* CuFe₂Se₄ (C2/m): PBEsol+SOC (remark: doubtful: the result may owe much to the strain of another method's geometry) density of states within about 0.2 eV of the Fermi level 1.022 states/eV per atom, largest spin moment on one atom 2.062 μB
* Sc5Ni (C2/m), at 2 GPa: MS-B86bl density of states within about 0.2 eV of the Fermi level 1.272 states/eV per atom
* CoNi4Cu3 (P2/m), -1% biaxial strain in the (001) plane: HISS (remark: doubtful: the run may have ended in a false, metastable or unconverged electronic or spin state) density of states within about 0.2 eV of the Fermi level 0.237 states/eV per atom, spin polarisation near the Fermi level -14.88 %, largest spin moment on one atom 2.273 μB, energy relative to the unstrained cell 2.072 meV/atom
* B2 NiMn (Pm3̄m): DFT-LDA density of states within about 0.2 eV of the Fermi level 1.057 states/eV per atom, mean Fermi velocity 3.005 10⁵ m/s, spin polarisation near the Fermi level -28.92 %, largest spin moment on one atom 3.140 μB